Simulation summary

NaTlNpCl5 in C2/c was studied in r2SCAN+U, where its magnetic polarization J equals 0.18 T.

YCrMnSi2 in I-4m2 was studied in r2SCAN, where its magnetic polarization J equals 0.041 T and its Fermi-level spin polarization equals 50 %.

Within r2SCAN, Yb$_2$Ti$_2$O$_7$ (ytterbium dititanate) in Fd$\bar{3}$m is found to have a magnetic polarization J of 0.19 T.

Within r2SCAN, MgMnCu4Ga2 in P4/mmm is found to have a magnetic polarization J of 0.44 T and a Fermi-level spin polarization of -2 %.

Within r2SCAN+rVV10, CrLiRbTe$_3$ in P2$_1$/m is found to have a magnetic polarization J of 0.18 T and a Fermi-level spin polarization of 35 %.

Cs3K2OsO6 in C2/m was studied in r2SCAN, where its magnetic polarization J equals 0.050 T and its Fermi-level spin polarization equals 100 %.

Within r2SCAN+rVV10, MnYb$_2$Se$_4$ in Fd$\bar{3}$m is found to have a magnetic polarization J of 0.24 T and a Fermi-level spin polarization of 25 %.

Within r2SCAN, CeBN$_2$ in P$\bar{1}$ is found to have a magnetic polarization J of 0.24 T.